Simulation summary

We ran r²SCAN+D3(BJ) on the zinc nitride ZnN6 (P2_1/c) (ε_biax = -1% in the (001) plane) and found that its strain energy E_s is 0.402 meV per atom and its mean in-plane normal stress in the tension-positive convention is -0.464 GPa.

When hexagonal gallium sesquisulfide (ε_biax = +2% in the (11-20) plane) is calculated with PET-OMat-S (machine-learned potential), the strain energy E_s is 4.303 meV per atom and the mean in-plane normal stress in the tension-positive convention is 1.448 GPa.

We ran PET-OMAD-S (machine-learned potential) on rutile germanium oxide (-2.25% biaxial (110) strain at constant perpendicular cell length) and found that its strain energy E_s is 21.04 meV per atom and its mean in-plane normal stress in the tension-positive convention is -16.74 GPa.

When zinc-blende HgSe (F-43m) (-1% biaxial strain in the (111) plane) is calculated with Stillinger-Weber (force field), the strain energy E_s is 1.532 meV per atom and the mean in-plane normal stress in the tension-positive convention is -0.879 GPa.

We ran PET-MAD-S 1.6 (machine-learned potential) on LuNi2B2C (I4/mmm) (+1% uniaxial strain along [001]) and found that its strain energy E_s is 0.711 meV per atom and its stress along the uniaxial loading direction (positive for tension) is 2.241 GPa.

When In4PSb3 (R3m) (ε_biax = -1.5% in the (0001) plane) is calculated with r²SCAN+SOC, the strain energy E_s is 4.621 meV per atom and the mean in-plane normal stress in the tension-positive convention is -1.545 GPa.

When Pt2AgAu (P2/m) (+1% biaxial strain in the (001) plane) is calculated with PET-MAD-S 1.6 (machine-learned potential), the strain energy E_s is 3.083 meV per atom and the mean in-plane normal stress in the tension-positive convention is 2.912 GPa.

When cubic zinc telluride (uniaxial strain ε = +0.8% along [111]) is calculated with bond-order (force field), the strain energy E_s is 0.370 meV per atom and the stress along the uniaxial loading direction (positive for tension) is 0.543 GPa.

We ran r²SCAN-L on the scandium aluminum nitride ScAlN2 (R-3m) (ε_biax = +2% in the (0001) plane) and found that its strain energy E_s is 12.71 meV per atom and its mean in-plane normal stress in the tension-positive convention is 10.69 GPa.

When the Ti-Al compound Ti4Al3 (P6/mmm) (sheared by +3% between the [1-100] and [0001] axes) is calculated with EAM (force field) (remark: doubtful: it relaxed to a cell whose proportions differ from the given one's by over 8%), the strain energy E_s is 1.478 meV per atom and the shearing stress (τ) is 0.946 GPa.

We ran SOGGA on the indium gallium aluminum antimonide InGa4AlSb6 (P3m1) (uniaxial strain ε = -3% along [11-20]) and found that its strain energy E_s is 6.151 meV per atom and its stress along the uniaxial loading direction (positive for tension) is -2.313 GPa.

We ran r²SCAN+D3(BJ) on bismuth selenide bromide (P2_1/m) (sheared by +1.12% between the [010] and [100] axes) and found that its strain energy E_s is 0.087 meV per atom and its shearing stress (τ) is 0.077 GPa.

When Mg2Cd4TeSSe4 (C2/m) (ε_biax = -2.25% in the (001) plane) is calculated with GGA-PBEsol, the strain energy E_s is 8.397 meV per atom and the mean in-plane normal stress in the tension-positive convention is -2.776 GPa.

When the W-Rh compound WRh (Pmma) (+2.4% biaxial (010) strain at constant perpendicular cell length) is calculated with PET-OMat-S (machine-learned potential), the strain energy E_s is 33.26 meV per atom and the mean in-plane normal stress in the tension-positive convention is 14.21 GPa.

When Sn2Ge2SSe3 (Pm) (+3% biaxial strain in the (001) plane, other dimensions held) is calculated with rVV10, the strain energy E_s is 11.38 meV per atom and the mean in-plane normal stress in the tension-positive convention is 2.124 GPa.

When silver zinc phosphate (I-4) (ε_biax = -0.8% in the (001) plane) is calculated with MS0, the strain energy E_s is 0.473 meV per atom and the mean in-plane normal stress in the tension-positive convention is -0.500 GPa.

When the Ca-Au-Bi compound Ca2AuBi (Fm-3m) (ε_biax = -2.25% in the (001) plane) is calculated with PET-OMat-S (machine-learned potential), the strain energy E_s is 8.204 meV per atom and the mean in-plane normal stress in the tension-positive convention is -2.126 GPa.

When 2H-SiC (P63mc) (-1.5% uniaxial strain along [0001]) is calculated with GGA-PBEsol, the strain energy E_s is 4.069 meV per atom and the stress along the uniaxial loading direction (positive for tension) is -8.186 GPa.

When GeSi2 (P-3m1) (ε_biax = -3% in the (0001) plane) is calculated with Tersoff (force field), the strain energy E_s is 25.16 meV per atom and the mean in-plane normal stress in the tension-positive convention is -6.657 GPa.

We ran PBEsol+D3(BJ) on GeSiC2 (P-4m2) (-1.2% biaxial strain in the (001) plane) and found that its strain energy E_s is 4.116 meV per atom and its mean in-plane normal stress in the tension-positive convention is -5.001 GPa.

When Cs3Ag2Cl2Br3 (I4/mmm) (uniaxial strain ε = -2% along [110]) is calculated with GGA-PBEsol, the strain energy E_s is 1.647 meV per atom and the stress along the uniaxial loading direction (positive for tension) is -0.765 GPa.

We ran DFT-LDA on RbCdClBr2 (P2_1/m) (ε_biax = -1.5% in the (001) plane) and found that its strain energy E_s is 1.265 meV per atom and its mean in-plane normal stress in the tension-positive convention is -0.460 GPa.

When Zn2SiO4 (I-42m) (+1% uniaxial strain along [001], other dimensions held) is calculated with GGA-PBEsol, the strain energy E_s is 0.189 meV per atom and the stress along the uniaxial loading direction (positive for tension) is 1.297 GPa.

When the calcium nickel oxide CaNi4O8 (R-3m) (uniaxial strain ε = -1% along [0001]) is calculated with PET-OMat-S (machine-learned potential), the strain energy E_s is 0.416 meV per atom and the stress along the uniaxial loading direction (positive for tension) is -1.132 GPa.

When MgCdSi2P4 (I-4) (ε_biax = +1.2% in the (001) plane) is calculated with DFT-LDA, the strain energy E_s is 1.720 meV per atom and the mean in-plane normal stress in the tension-positive convention is 1.085 GPa.

We ran GGA-PBEsol on rock salt magnesium selenide (uniaxial strain ε = -3% along [111]) and found that its strain energy E_s is 6.547 meV per atom and its stress along the uniaxial loading direction (positive for tension) is -3.159 GPa.

When the Ir-Co-Ni compound Ir2CoNi (C2/m) (uniaxial strain ε = +0.75% along [100]) is calculated with MACE-MPA-0 (machine-learned potential), the strain energy E_s is 0.908 meV per atom and the stress along the uniaxial loading direction (positive for tension) is 2.971 GPa.

When aluminium antimonide (P6_3/mmc) (ε_biax = -2% in the (0001) plane) is calculated with r²SCAN (remark: doubtful), the strain energy E_s is 4.639 meV per atom.

We ran r²SCAN on Li2BaTiO4 (I-42m) (+1.5% uniaxial strain along [001]) and found that its strain energy E_s is 0.855 meV per atom and its stress along the uniaxial loading direction (positive for tension) is 1.340 GPa.

We ran PET-OMAD-S (machine-learned potential) on Mg2HgZn2Te5 (R3m) (+6.75% shear strain between [0001] and [11-20]) and found that its strain energy E_s is 5.175 meV per atom and its shearing stress (τ) is 0.805 GPa.

When Y2TeSeF2 (C2/m) (+1% biaxial strain in the (010) plane) is calculated with r²SCAN, the strain energy E_s is 1.859 meV per atom and the mean in-plane normal stress in the tension-positive convention is 1.290 GPa.

When the tin germanide SnGe (Imm2) (sheared by +3.38% between the [010] and [100] axes) is calculated with GFN1-xTB (tight binding), the strain energy E_s is 2.081 meV per atom and the shearing stress (τ) is 0.698 GPa.